Simulation summary

Formula & Space group & System & Method & Remark & Result \\
\hline
CuAu-ordered GaAlAs₂ & P4̄m2 & Se_As, alloy with ordered site occupancies, growth conditions best suited to forming the defect, μ_Se − μ_Se(elemental) = -1.45 eV, μ_As − μ_As(elemental) = -0.9 eV & r2SCAN with HSE06 band edges + a hydrogenic model with r2SCAN's band mass & not checked against measurements & formation energy with Fermi level at valence band top (charge 0) 1.25 eV \\
bare (110) face of tungsten & - & reaction AlCl3 → AlCl2* + Cl* at a full inhibitor layer of butanethiol (bound by BuSH → C4H9* + S* + ½ H2; 2.7 per nm²), less one molecule per cell,, cell footprint 1.48 nm², gas pressure set to 10 Pa & transition-state theory on rev-vdW-DF2//r2SCAN+rVV10 & not checked against measurements; an upper limit; with estimated vibrations & log10 of the reaction probability per collision (250 °C) 0.0 \\
reaction COH* → OH* + C* on Mo/Si-terminated tetragonal MoSi2(110) & - & - & harmonic transition-state theory on optB88-vdW//rev-vdW-DF2 & the same calculation in rev-vdW-DF2 missed its lab check on barriers & log10 of the forward rate constant in s⁻¹ (200 °C) 4.5; log10 of the forward rate constant in s⁻¹ (300 °C) 5.9; log10 of the forward rate constant in s⁻¹ (400 °C) 6.9; log10 of the backward rate constant in s⁻¹ (300 °C, per site at unit coverages) -0.9 \\
Cl atom transfer from adsorbed Al(CH₃)₂ClF to the Al-terminated Al₃Ta(110) surface, leaving Al(CH₃)₂F* & - & - & rev-vdW-DF2 & this method missed its lab check & activation barrier from the adsorbed reactant 0.64 eV \\
Ba₂Mg₃Si₄ & C2/m & geometry optimized at the r²SCAN level, axis convention b < a < c & r2SCAN + Boltzmann transport with a constant mean free path & this method missed its lab check; a component's sign depends on the scattering that is assumed; the bands' parts of the mean Hall coefficient nearly cancel, so unequal scattering could change even its sign & ordinary weak-field Hall coefficient at 295 K (negative if electron-like) (averaged over directions) 4.01 ×10⁻¹⁰ m³/C \\
the gas-phase ligand exchange AlH(CH3)2 + BH3 → AlH2(CH3) + BH2CH3 & - & - & ωB97M-V//ωB97X-D3(BJ) & not checked against measurements & reaction enthalpy at 298 K -11.8 kJ/mol; Gibbs energy of reaction at 100 °C and 1 bar -16.6 kJ/mol; Gibbs energy of reaction at 200 °C and 1 bar -18.2 kJ/mol; Gibbs energy of reaction at 300 °C and 1 bar -19.7 kJ/mol; Gibbs energy of reaction at 400 °C and 1 bar -21.3 kJ/mol \\
CH₂F₂ adsorbed on the clean C54 TiSi₂(001) surface & - & molecularly adsorbed at 0.64 per nm² & rev-vdW-DF2 & not checked against measurements; the thin slab distorts; the surface is metastable, as it has a lower form & adsorption energy (negative if bound) -0.52 eV \\
clean monoclinic HfO₂(1̄11) surface & - & etch step Cl2(g) → Cl (on 1 Hf and 1 O) + Cl (on 1 Hf) (Cl2 breaking its Cl-Cl bond), surface area of 1.31 nm² per cell & ωB97M-V//r2SCAN+rVV10 & not checked against measurements; a higher saddle may lie on the way; the saddle covers only a later part of the step; the saddle covers only part of the step & reverse barrier 0.57 eV \\
a-InGaZnO₄ at a low density of 5.24 g/cm³ & - & O atom (bonded to 1 In, 1 Ga and 1 Zn; to 2 In, 1 Ga and 1 Zn without the defect; 3.72 Å from the defect) at an O vacancy holding one H (charge +1; as H on metal; the missing O was bonded to 2 In and 1 Ga; nearest metals Ga at 1.8 Å, In at 2.3 Å, In at 2.4 Å, Ga at 3.3 Å and In at 3.4 Å) & r2SCAN & not checked against measurements; a learned potential made the glass; without the cell's charged background, about 0.2 eV higher per unit of positive charge; with the core hole its sign may differ & initial-state O 1s binding-energy shift (relative to its element's mean in the defect-free film) 0.48 eV; initial-state O 1s binding-energy shift (relative to the same atom without the defect) -0.04 eV \\
clean GaAs(001)-β2(2×4) & - & reaction PH3(g) → PH2* + H* (dissociative adsorption) at the two atoms of one dimer (bare As and bare As), at a top dimer, A_cell = 2.55 nm² & HSE06-D3(BJ)//r2SCAN+rVV10 & not checked against measurements & adsorption energy before reaction (negative if bound) -0.93 eV; reaction energy (from the separated reactants to the product) 0.09 eV \\
heavily doped Si (Fd-3m) with Pb substituting for 1.56% of the host atoms (7.7×10²⁰ cm⁻³) & - & regularly spaced neutral dopants, constrained to the pristine r2SCAN cell, no SO coupling & LAK on r2SCAN geometries & not checked against measurements & shift of the valence band edge on doping (aligned at the host's cores) 0.081 eV; spectral weight kept by the valence band edge 93 %; share of the valence band edge on Pb 6.0 %; shift of the conduction band edge on doping (aligned at the host's cores) -0.009 eV; spectral weight kept by the conduction band edge 95 %; share of the conduction band edge on Pb 2.6 % \\
4H-silicon carbide & - & Ag_C, 4H, C(h) site, q = +3 & r2SCAN & - & on-site force constant of Ag (softest direction) 12.4 eV/Å²; on-site force constant of Ag (intermediate direction) 12.4 eV/Å²; on-site force constant of Ag (stiffest direction) 14.3 eV/Å² \\
gas-phase dissociative electron attachment e⁻ + TeMe(SH) → Te(SH) + CH3⁻ & - & - & CCSD(T)//ωB97X-D3(BJ) & not checked against measurements & thermochemical threshold energy at 0 K 2.11 eV \\
adsorbate-free Rh (111) facet & - & surface Rh atom (bonded to 9 Rh, and to C of the adsorbate; 0.1 Å above the adsorbate-free surface's top heavy atom; one of 3 alike) beside intact adsorbed CF, surface coverage 1.01 nm⁻² & r2SCAN ΔSCF on r2SCAN+rVV10 geometries & its lab check passed, but had no case like this & core-level Rh 3d5/2 binding energy (from the Fermi level, calibrated to one measured line) 307.08 eV; core-level Rh 3d5/2 binding-energy shift (relative to the substrate's own line) -0.14 eV; initial-state part of the Rh 3d5/2 shift (relative to the substrate's own line) -0.33 eV; final-state (screening) part of the Rh 3d5/2 shift (relative to the substrate's own line) 0.19 eV \\
CFI⁺ + H + 2e⁻ channel in electron ionization of gaseous CHFI & - & - & B2GP-PLYP-D3(BJ)//ωB97X-D3(BJ) & not checked against measurements & thermochemical threshold energy at 0 K 12.57 eV \\
α-quartz silica & P3₂21 & P_Si–V_Si pair, charge 0, spin 1/2, about C1 symmetry, nucleus: Si with 4 O at 1.60 to 1.61 Å, 4.16 Å from the atom with the most spin & HSE06 & - & net spin on the atom (in its Voronoi cell) 0.000 electrons \\